Simulation summary

rutile TiO2/SnO2 (101) superlattice, alternating 3 and 1 cation planes, zero stress, space group Pc, ideal rutile axes; DFT (PBEsol) (remark: the same calculation in r2SCAN+rVV10 missed its lab check; the rutile cell can't hold a distortion that may lower it; functionals disagree on whether it's polar; the cell is polar, so this may be a frozen ferroelectric's response; undoped rutile TiO2 comes out much too soft); soft phonon frequency for polarization along a: 78 cm⁻¹; wavenumber of the soft transverse optical phonon polarised along b: 109 cm⁻¹; frequency of the soft mode polarized along c: 78 cm⁻¹; soft-mode fraction of the ionic dielectric constant along a: 0.18; soft-mode fraction of the ionic dielectric tensor component ε_ion,bb: 0.32; fractional soft-mode contribution to ε_ion along c: 0.25
a (111) superlattice of perovskite BaTiO3 and BaZrO3, 1 and 1 cation planes in turn, stress-free, space group Fm-3m, pseudocubic axes a ≤ b ≤ c; r2SCAN+rVV10 (remark: this method missed its lab check); soft phonon frequency for polarization along a: 138 cm⁻¹; wavenumber of the soft transverse optical phonon polarised along b: 138 cm⁻¹; frequency of the soft mode polarized along c: 138 cm⁻¹; soft-mode fraction of the ionic dielectric constant along a: 0.79; soft-mode fraction of the ionic dielectric tensor component ε_ion,bb: 0.79; fractional soft-mode contribution to ε_ion along c: 0.79